Simulation summary

Crystal  Space group  System  Functional  Remark  Result  expt.
Ca₅N₂SeS  Cm  -  r²SCAN  -  mean electron effective mass 0.35 m_e  -
Ni₃Cu  I4/mmm  -  r²SCAN  -  density of states within about 0.2 eV of the Fermi level 0.935 states/eV per atom; spin polarisation near the Fermi level -65.67 %; largest spin moment on one atom 0.614 μB  -
NbRuMo6  P4/mmm  -  WC  -  density of states within about 0.2 eV of the Fermi level 0.898 states/eV per atom  -
ordered Cs₂AuAs₀.₅P₀.₅  Amm2  -  rSCAN  -  calculated smallest direct gap 1.152 eV  -
AlVO₄  I4₁/amd  -  GGA-PBEsol  -  lowest optical phonon at the zone centre (negative if imaginary) 142.2 cm⁻¹; mean electronic relative permittivity 4.350; onset of strong absorption (10 per μm) 3.155 eV; reflectance at 589 nm 18.70 %; refractive index at 589 nm 2.524; extinction coefficient at 589 nm 0.000  -
AuSbAs  P213  -  N12  -  volume 22.2 Å³/atom  -
La₂Pd₂In  P4/mbm  -  GGA-PBEsol  -  density of states within about 0.2 eV of the Fermi level 0.578 states/eV per atom; shear modulus (Hill average) 29.70 GPa; Young's modulus (Hill average) 79.31 GPa; elastic constant C11 108.0 GPa; elastic constant C12 61.19 GPa; elastic constant C13 68.71 GPa  -
FeCu7  Fm-3m  -  BEEF-vdW  doubtful: it includes the strain energy of another functional's geometry  formation energy 0.14 eV/atom  -
SnSe  P21/m  -  HISS+SOC  -  calculated band gap 1.03 eV  SnSe (Pnma): band gap 0.9 eV (approximate)
Ni2Se3S  C2/m  +0.75% biaxial strain in the (010) plane  r²SCAN+D3(BJ)  -  density of states within about 0.4 eV of the Fermi level 0.446 states/eV per atom; energy relative to the unstrained cell 0.675 meV/atom; mean in-plane stress, positive in tension 0.958 GPa  -
Sc₆MnAs₂  P-62m  -  GGA-PBEsol  -  formation energy -0.72 eV/atom  -
Ga₂Si₂O₇  C2/m  -  HSE  -  mean electron effective mass 0.39 m_e  -
CdScSbS  R3m  -  B3PW91  -  volume 30.6 Å³/atom  -
NiPtBi₃  P2₁/m  uniaxially strained by -0.75% along [001]  LDA  -  density of states within about 0.2 eV of the Fermi level 0.524 states/eV per atom  -
CuNbO₃  P2₁/c  biaxially strained by +2% in the (001) plane  mBJ  -  calculated band gap 0.61 eV  unstrained CuNbO3 (C2/m): band gap 2.0 eV (approximate value)
C₄S₆  P2₁/c  3 GPa  r²SCAN+D3(BJ)  -  lattice constant a 6.988 Å; lattice constant b 10.21 Å; lattice constant c 9.463 Å; density 2.465 g/cm³; mean distance to the nearest neighbour 1.599 Å; shortest distance from C to its first shell of neighbours 1.374 Å  -